First-principles data

Crystal & Case & Functional & Result \\
\hline
gaseous ZrF4(SMe2) & name: (dimethyl sulfide)tetrafluorozirconium & ωB97M-V//ωB97X-D3(BJ) & sulfur 3p content of the orbital vacated by vertical electron removal 78 %; hydrogen 1s content of the orbital vacated by vertical electron removal 11 %; fluorine 2p content of the orbital vacated by vertical electron removal 4 %; root-mean-square orbital radius r$_{rms}$ of the electron removed by vertical ionization 1.7 Å \\
gaseous SFCl & name: chlorofluorosulfur & ωB97M-V//ωB97X-D3(BJ) & sulfur 3p content of the orbital vacated by vertical electron removal 69 %; chlorine 3p content of the orbital vacated by vertical electron removal 22 %; fluorine 2p content of the orbital vacated by vertical electron removal 9 %; root-mean-square orbital radius r$_{rms}$ of the electron removed by vertical ionization 1.5 Å \\
gaseous TiCl3(SMe) & name: trichloro(methanethiolato)titanium & ωB97M-V//ωB97X-D3(BJ) & sulfur 3p content of the orbital vacated by vertical electron removal 75 %; chlorine 3p content of the orbital vacated by vertical electron removal 10 %; titanium 3d content of the orbital vacated by vertical electron removal 9 %; hydrogen 1s content of the orbital vacated by vertical electron removal 4 %; root-mean-square orbital radius r$_{rms}$ of the electron removed by vertical ionization 1.7 Å \\
gaseous SiMe3(StBu) & name: (tert-butanethiolato)trimethylsilane & ωB97M-V//ωB97X-D3(BJ) & sulfur 3p content of the orbital vacated by vertical electron removal 85 %; carbon 2p content of the orbital vacated by vertical electron removal 9 %; root-mean-square orbital radius r$_{rms}$ of the electron removed by vertical ionization 1.7 Å \\
gaseous La(SH)3 & name: tris(sulfanyl)lanthanum & ωB97M-V//ωB97X-D3(BJ) & sulfur 3p content of the orbital vacated by vertical electron removal 98 %; root-mean-square orbital radius r$_{rms}$ of the electron removed by vertical ionization 2.9 Å \\
gaseous CS2 & name: carbon disulfide & ωB97M-V//ωB97X-D3(BJ) & sulfur 3p content of the orbital vacated by vertical electron removal 99 %; root-mean-square orbital radius r$_{rms}$ of the electron removed by vertical ionization 1.9 Å \\
gaseous LaCl2(SH) & name: dichloro(sulfanyl)lanthanum & ωB97M-V//ωB97X-D3(BJ) & sulfur 3p content of the orbital vacated by vertical electron removal 88 %; lanthanum 5d content of the orbital vacated by vertical electron removal 9 %; root-mean-square orbital radius r$_{rms}$ of the electron removed by vertical ionization 1.4 Å \\
gaseous CuS & name: copper monosulfide & ωB97M-V//ωB97X-D3(BJ) & sulfur 3p content of the orbital vacated by vertical electron removal 91 %; copper 3d content of the orbital vacated by vertical electron removal 7 %; root-mean-square orbital radius r$_{rms}$ of the electron removed by vertical ionization 1.4 Å \\
gaseous Ga(SH)3 & name: tris(sulfanyl)gallium & ωB97M-V//ωB97X-D3(BJ) & sulfur 3p content of the orbital vacated by vertical electron removal 99 %; root-mean-square orbital radius r$_{rms}$ of the electron removed by vertical ionization 2.1 Å \\
gaseous S(OMe)2 & name: dimethoxosulfur & ωB97M-V//ωB97X-D3(BJ) & sulfur 3p content of the orbital vacated by vertical electron removal 78 %; oxygen 2p content of the orbital vacated by vertical electron removal 14 %; root-mean-square orbital radius r$_{rms}$ of the electron removed by vertical ionization 1.5 Å \\
gaseous SH & name: sulfanyl radical & ωB97M-V//ωB97X-D3(BJ) & sulfur 3p content of the orbital vacated by vertical electron removal 100 %; root-mean-square orbital radius r$_{rms}$ of the electron removed by vertical ionization 1.2 Å \\
gaseous MgCp(SH) & name: (cyclopentadienyl)(sulfanyl)magnesium & ωB97M-V//ωB97X-D3(BJ) & sulfur 3p content of the orbital vacated by vertical electron removal 53 %; carbon 2p content of the orbital vacated by vertical electron removal 46 %; root-mean-square orbital radius r$_{rms}$ of the electron removed by vertical ionization 2.5 Å \\